Computed values

Calculations on Na on Ca's site in CaGeN2 (space group Pbca) with the study of a defect (r2SCAN, against HSE06's band edges, with one trapped carrier's self-interaction removed) yield a ΔEf of the defect at midgap under optimal growth conditions for its formation of 0.38 eV.

Calculations on BaCaTi2O6 (space group Amm2) with HSE06 yield a heat of formation of -3.23 eV/atom.

Calculations on K2CdSnO4 (space group C2) with r²SCAN yield an electronic part of the relative permittivity at the r²SCAN level of 3.36.

With r²SCAN, we obtain for ordered Hf0.0625Zr0.9375O2 (space group I-42m) an atomic volume of 11.3 Å³ per atom.

Calculations on Fe47NiGe16 (space group I4/mmm) with r²SCAN yield a heat of formation of -0.07 eV/atom.

With r2SCAN+rVV10, we obtain for stannite Cu2ZnGeS4 an atomic volume of 18.3 Å³ per atom.

Calculations on the Ni2HfGe(131) surface (space group Cmcm) (nonmagnetic calculation) with r²SCAN yield a work function Φ of 4.32 eV.

With RPBE, we obtain for the Pd4ZnSi(102) surface (space group Pnma) a surface formation energy of 1.10 J m-2.